DFT results

Si2GeC [P63mc], B substituting for C, 1 in 8 / DFT-r2SCAN / density of states within about 0.4 eV of the Fermi level: 0.108 states/eV per atom
tetragonal ZrNbCN [P4/mmm, No. 123], neutral point defect V_{C}, (001) biaxial strain ε = +3.6% (indexed on the ordered crystal's axes), 32 atoms per cell / optB88-vdW / density of states within about 0.4 eV of the Fermi level: 0.379 states/eV per atom